{"formula": "Si-I", "case": "cobalt on a lattice site (Co(Si)), charge -2, spin 3/2, about Td symmetry, nucleus: Si with 4 Si at 2.35 to 2.36 Å, 7.71 Å from the atom with the most spin, mean of 12 alike", "xc": "r²SCAN on HSE06 geometries", "remark": "sensitive to the k-mesh", "N↑ − N↓ in the atom's Voronoi cell [electrons]": 0.007}
{"formula": "4H-SiC", "sg": "P63mc", "case": "Si on C's site, 4H polytype, charge +1, spin 1/2, on the quasi-cubic site of C, about C1 symmetry, nucleus: C with 4 Si at 1.85 to 1.90 Å, 3.18 Å from the atom with the most spin", "xc": "r²SCAN on HSE06 geometries", "N↑ − N↓ in the atom's Voronoi cell [electrons]": 0.032}
{"formula": "beta-Si3N4", "case": "substitutional antimony on the nitrogen site (Sb(N)), charge -1, spin 1/2, on the N site with 3 Si at a mean 1.74 Å, about Cs symmetry, nucleus: Si with 4 N at 1.73 to 1.74 Å, 4.59 Å from the atom with the most spin", "xc": "PBEsol on HSE06 geometries", "remark": "this charge is never the stable one", "N↑ − N↓ in the atom's Voronoi cell [electrons]": 0.019}
{"formula": "monoclinic HfO2", "sg": "P2_1/c", "case": "oxygen divacancy (V(O)–V(O)), charge -1, spin 1/2, on the O site with 4 Hf at a mean 2.20 Å and the O site with 4 Hf at a mean 2.20 Å, about Ci symmetry, nucleus: Hf with 6 O at 2.05 to 2.26 Å, 3.42 Å from the atom with the most spin, mean of 2 alike", "xc": "PBEsol on HSE06 geometries", "N↑ − N↓ in the atom's Voronoi cell [electrons]": 0.020}
{"formula": "quartz (SiO2)", "sg": "P3_221", "case": "oxygen divacancy (V(O)–V(O)), charge +1, spin 1/2, about C1 symmetry, nucleus: Si with 2 O at 1.64 Å and 1 Si at 2.41 Å, with the most spin", "xc": "HSE06 hybrid DFT", "remark": "this charge is never the stable one", "N↑ − N↓ in the atom's Voronoi cell [electrons]": 0.651, "Ns↑ − Ns↓ in the atom's PAW sphere [electrons]": 0.079, "PAW-sphere p spin population of the atom [electrons]": 0.176, "integrated d spin density inside the atomic PAW sphere [electrons]": 0.010}